Calculated properties

GGA-PBEsol predicts that a neutral oxygen monovacancy (V_O) (next to 1 Ca and 1 Sn) in Ba4CaSn3O12 (Im-3m) (40-atom cell) has an average outward movement of the atoms coordinating the defect site of 0.077 Å and a largest atomic shift in the host crystal of 0.261 Å.
GGA-PBEsol predicts that ScNbP (Pnma) has an enthalpy of formation of -1.14 eV per atom.
HSE gives RuCu2Al3 (P4/mmm) (remark: doubtful) an electronic DOS in a window of about ±0.4 eV centered on the Fermi energy of 0.167 states/eV per atom.
r2SCAN+SOC predicts that Ta4Nb3 (R-3m) has an enthalpy of formation of 0.00 eV per atom.
MGGAC predicts that RhNi4Cu15 (P4/mmm) has an electronic DOS in a window of about ±0.4 eV centered on the Fermi energy of 0.660 states/eV per atom.
HSE predicts that TiPtNiZn(100) (I-4m2) (5.7 Å film) has an electronic DOS in a window of about ±0.2 eV centered on the Fermi energy of 0.488 states/eV per atom.
DFT-LDA gives a sheet of TaMoS2Se2 (P2/m) (2 layers) an electronic DOS in a window of about ±0.2 eV centered on the Fermi energy of 0.581 states/eV per atom.
MACE-MPA-0 (machine-learned potential) gives InGaAl8N4P6 (Cm) an arithmetic mean of the Voigt and Reuss shear moduli of 39.66 GPa, a Young's modulus E in the Hill approximation of 104.5 GPa, a maximum phonon frequency at Γ (simulation cell) of 652.6 cm⁻¹, a mixing energy relative to InAl4N2P3 and GaAl4N2P3 in the R3m structure of -4.728 meV per atom, a ν (Hill average) of 0.317 and an empirical Vickers hardness estimate of 5.988 GPa.
r²SCAN predicts that a neutral vanadium-on-yttrium antisite defect in scheelite-type YVO4 (24-atom cell) (remark: doubtful: differences from other cells or methods may come from unequal k-meshes, smearings or other settings) has a largest local magnetic moment (spin contribution) of 1.601 Bohr magnetons.
PET-OMat-S (machine-learned potential) predicts that gold substituting for zinc (Au_Zn) in TiCu4ZnAl2 (P4/mmm) (1 in 4) has an energy of substitution of 0.18 eV.
HSE gives In2AlAs3(10-10) (P63mc) (3.6 Å film) a theoretical minimum vertical band gap of 2.262 eV.
rVV10 gives a neutral selenium monovacancy (V_Se) (site 4 of 5) in Ti2Sn2SSe7 (P1) (36-atom cell) an electronic DOS in a window of about ±0.4 eV centered on the Fermi energy of 0.346 states/eV per atom.
r²SCAN gives HfIn2 (I41/amd) an electronic DOS in a window of about ±0.4 eV centered on the Fermi energy of 0.355 states/eV per atom.
HSE predicts that GaBi (P2/m) (remark: doubtful) has an electronic DOS in a window of about ±0.4 eV centered on the Fermi energy of 0.389 states/eV per atom.
B3PW91 gives ruthenium substituting for aluminum (Ru_Al) in β-Al2TiO5 (1 in 12) a theoretical widest band gap in the vicinity of the Fermi level of 2.603 eV, a theoretical E_LUMO − E_HOMO of 2.603 eV, a net μ_spin per cell of 1 Bohr magnetons and a largest local magnetic moment (spin contribution) of 0.814 Bohr magnetons.
HSE predicts that Ba4In2O(001) (I41/amd) (22.8 Å film) has a work function of 2.50 eV.